Calculated properties

the gas-phase dissociation CNMe → CH2NC + H, parent molecule: methyl isocyanide by B2GP-PLYP-D3(BJ)//ωB97X-D3(BJ) (remark: not checked against measurements) => bond dissociation energy (BDE) at 0 K 3.98 eV
reaction CrOF(g) → CrF(g) + O(g) by CCSD(T)//ωB97X-D3(BJ) (remark: not checked against measurements; some of this molecule's thresholds have a large triples correction) => bond dissociation energy (BDE) at 0 K 5.38 eV